Q: What does ωB97X-D3(BJ) give for gaseous MoOCl(NMe2)⁻ (doublet, anion of: chloro(dimethylamido)oxomolybdenum)?
A: The Hirshfeld spin population on the Cl atom is 0.05 and the Hirshfeld spin population on the dimethylamido ligand is 0.06.

Q: What does ωB97X-D3(BJ) give for gaseous MoOClI⁻ (doublet, anion of: chloroiodooxomolybdenum)?
A: The Hirshfeld spin population on the Cl atom is 0.05 and the Hirshfeld spin population on the I atom is 0.06.